Calculated properties

1. NiAs-type TiS, uniaxial strain ε = -2.4% along [1-100]: HSE06 (remark: without LO-TO splitting) highest-frequency Γ mode without LO–TO splitting 358 1/cm
2. Al2In2PAs3 (space group R3m): HSE06 (remark: without LO-TO splitting) highest-frequency Γ mode without LO–TO splitting 375 1/cm
3. Na3LiH4Se4 (space group P1): r2SCAN (remark: without LO-TO splitting) highest-frequency Γ mode without LO–TO splitting 2379 1/cm
4. ZrLaBa2O6 (space group C2/m): PET-MAD-S 1.6 (machine-learned potential) (remark: without LO-TO splitting) highest-frequency Γ mode without LO–TO splitting 648 1/cm